First-principles data

Q: What does rev-vdW-DF2 give for cyclo-[C(CH(CH$_3$)$_2$)CHCC(CH$_3$)(O)CHCH] on Ru(10$\bar{1}$5) (remark: this method missed its lab check)?
A: The formation energy (against CH4(g), H2O(g) and H2(g)) is 6.80 eV.

Q: What does HSE06 give for interstitial H atom in the vicinity of the a-SiO$_2$/a-InGaZnO$_4$ interface (amorphous InGaZnO$_4$ layer, 3.5 Å away from interface 1, bonded to 1 oxygen when the charge is +1 and to 1 gallium when it is -1, Fermi level at the top of the valence band of amorphous InGaZnO$_4$, with respect to H$_2$ molecules) (remark: one site in one model; its depth differs with its charge; not checked against measurements)?
A: The formation energy (charge -1) is 4.01 eV.

Task: estimate the r2SCAN result for an isolated Al adatom on an (111)-oriented fcc Al surface (unreconstructed surface) (remark: not checked against measurements).
Answer: formation energy (against the bulk) 0.97 eV

Q: What does r2SCAN+rVV10//rev-vdW-DF2 give for MoH2(EtCp) adsorbed on Mo(110) (remark: the same calculation in rev-vdW-DF2 missed its lab check)?
A: The formation energy (against Mo(s), CH4(g) and H2(g)) is 4.83 eV.

Task: estimate the optB88-vdW//rev-vdW-DF2 result for CH$_3$N(C)CH$_2$ adsorbed at the Ni-terminated (100) face of δ-Ni$_2$Si, with axes b < a < c (remark: the same calculation in rev-vdW-DF2 missed its lab check).
Answer: formation energy (against CH4(g), NH3(g) and H2(g)) 3.88 eV

Q: What does HSE06 (relaxed in HSE06) give for F on O's site in amorphous Ga2O3 (at an O site originally bonded to Ga at 1.86 Å, Ga at 1.94 Å, Ga at 2.05 Å, Ga at 2.08 Å, Fermi level at the conduction band minimum, against ½F2 and ½O2) (remark: a learned potential made the glass; not checked against measurements; one site in one model; the ion has left its site, so it's more like an interstitial near a neutral vacancy)?
A: The formation energy (charge -1) is 0.39 eV.

Task: estimate the DD-PBE0 result for one extra H2O molecule (intact or dissociated into two OH groups) in low-density a-InGaZnO$_4$ (5.53 g/cm³) (at a site beside a void where it rests at charge 0 as two hydroxyls, with O bonded to In at 2.11 Å, In at 2.16 Å, and O bonded to Ga at 1.89 Å, Zn at 2.02 Å, Fermi level at the conduction band minimum, against water vapour) (remark: a learned potential made the glass; not checked against measurements, and a related check on crystals missed; without dispersion; one site in one model).
Answer: formation energy (charge 0) -1.39 eV

Task: estimate the rev-vdW-DF2 result for CCH$_2$CH$_2$C on O/Ir(211) at an O precoverage of 3.7 atoms/nm² (slab area 1.09 × 10⁻¹⁴ cm² per cell) (remark: this method missed its lab check on clean surfaces).
Answer: formation energy (against CH4(g) and H2(g)) 3.16 eV and change in adsorption energy from the clean surface (positive if weaker) 0.64 eV

Task: estimate the r2SCAN+rVV10//rev-vdW-DF2 result for B2 adsorbed on the Rh (111) facet (remark: the same calculation in rev-vdW-DF2 missed its lab check; the slab's lower magnetic state isn't used).
Answer: formation energy (against BH3(g) and H2(g)) -2.75 eV

Q: What does r2SCAN+rVV10//rev-vdW-DF2 give for adsorbed CH$_3$CCHCCH$_3$ on Co/Si-terminated CoSi$_2$(110) (remark: the same calculation in rev-vdW-DF2 missed its lab check)?
A: The formation energy (against CH4(g) and H2(g)) is 3.66 eV.

Task: estimate the HSE06 result for interstitial hydrogen in amorphous indium gallium zinc oxide (In:Ga:Zn = 3:1:1) (mean across 4 OH sites, each with 2 In and 1 Zn next to its O, Fermi level at the bottom of the conduction band, with respect to ½H$_2$) (remark: a learned potential made the glass; not checked against measurements).
Answer: formation energy (charge +1) -1.02 eV

Q: What does r2SCAN+rVV10//rev-vdW-DF2 give for CH$_2$CCH on the Si-terminated IrSi(011) surface (axes b < a < c) (remark: the same calculation in rev-vdW-DF2 missed its lab check)?
A: The formation energy (against CH4(g) and H2(g)) is 3.52 eV.